LDA run on monoclinic AlGaN2 (Cm) finished: electron effective mass = 0.26 mₑ
PBEsol run on orthorhombic Pb2ZrTiO6 (Pmm2), -2.25% biaxial strain in the (001) plane, other dimensions held (remark: doubtful) finished: electron effective mass = 0.96 mₑ
AM05 run on trigonal ScInAlN3 (P3m1) finished: electron effective mass = 0.46 mₑ
RPBE run on orthorhombic ZnPtO3 (Cmcm), at 4 GPa finished: electron effective mass = 0.97 mₑ
r2SCAN run on cubic CaZrO3 (Pm-3m) finished: electron effective mass = 0.53 mₑ
GLLB-SC run on Cd2ZnSeTe2 (Imm2), +3% biaxial strain in the (100) plane finished: electron effective mass = 0.07 mₑ
r2SCAN run on rhombohedral ScAl3O6 (R3) finished: electron effective mass = 2.66 mₑ
PBEsol run on trigonal AlSc2Ga3N6 (P3m1), -2% uniaxial strain along [0001] finished: electron effective mass = 0.43 mₑ
revPBE run on monoclinic Sn2Ge2STe3 (Cm) (remark: doubtful) finished: electron effective mass = 0.34 mₑ
WC run on SnCdSe2, freestanding sheet, +0.75% uniaxial strain along a shortest lattice vector finished: electron effective mass = 0.32 mₑ
PBE run on AlTaO4 (C2/m), -1.2% biaxial strain in the (001) plane finished: electron effective mass = 1.21 mₑ
PBE+D3 run on tetragonal K2Si2O5 (I41/a), +2% biaxial strain in the (110) plane finished: electron effective mass = 0.51 mₑ
PBE run on Ga2AlPAs2 (Pm), -2% biaxial strain in the (001) plane finished: electron effective mass = 0.17 mₑ
GFN1-xTB (tight binding) run on trigonal GeSi7C8 (P3m1) finished: electron effective mass = 0.60 mₑ
PBEsol run on rhombohedral Al7PAs5Sb (R3m) (remark: doubtful: the gap is so narrow that the bands may be inverted) finished: electron effective mass = 0.33 mₑ
PBEsol run on orthorhombic KLaTi2O6 (Amm2), +1.2% shear strain between [001] and [100] finished: electron effective mass = 0.97 mₑ